Simulation summary

When the point defect V_Hf⁰ in C14 HfAl₂ (36-atom simulation cell) is calculated with DFT (r2SCAN), the mean radial displacement of the defect's first coordination shell (positive outward) is 0.013 angstrom and the largest atomic shift in the host crystal is 0.075 angstrom.